Simulation summary

compound	space group	system	functional	remark	bulk modulus [GPa]	observed
Ge2SSe	C2/m	-	MACE-MPA-0 (machine-learned potential)	-	64	-
In2AlSb2As	P3m1	-	PET-OMat-S (machine-learned potential)	-	44	-
AlLuO8Ta2	P2	-	SevenNet-l3i5 (machine-learned potential)	-	183	-
In2LuN3	Immm	-	MACE-MPA-0 (machine-learned potential)	-	167	-
W5S6Se4	Cm	-	PET-OMat-S+D3(BJ) (machine-learned potential)	-	57	-
In3Li	Pm-3m	-	GGA-PBEsol	-	41	-
Al2InN3	Immm	-	GGA-PBEsol	-	225	-
C2Fe5ScSn2	I4/mmm	-	PET-OMat-S (machine-learned potential)	not the ground state	75	-
C4Ge4Si7Ta	P3m1	-	SevenNet-l3i5 (machine-learned potential)	-	116	-
HfO6SnSr2	P4/mmm	-	GGA-PBEsol	-	167	-
CaCu4Li	Cmmm	-	MACE-MPA-0 (machine-learned potential)	-	55	-
Hf2N4NbV	P-6m2	-	PET-MAD-S 1.6 (machine-learned potential)	-	265	-
SnZrO3	Pm-3m	at 5 GPa	GGA-PBEsol	-	191	-
AlB2-type NbB2	P6/mmm	-	r2SCAN+rVV10	-	299	-
B3 aluminium antimonide	-	-	PET-MAD-S 1.6+D3(BJ) (machine-learned potential)	-	52	bulk modulus 59 GPa (polycrystal, 298 K)
Al4B3P7	Cm	-	PET-OMat-S+D3(BJ) (machine-learned potential)	-	111	-